At the harmonic phonons (r²SCAN+U, with PBEsol+U's Born charges) level, manganese chromite (MnCr2O4) (space group Fd-3m, cubic) (element: Cr) shows a root-mean-square displacement of Cr along one axis at 0 K by r2SCAN+U of 0.0355 Å and a root-mean-square displacement of Cr along one axis at 298 K by r2SCAN+U of 0.057 Å.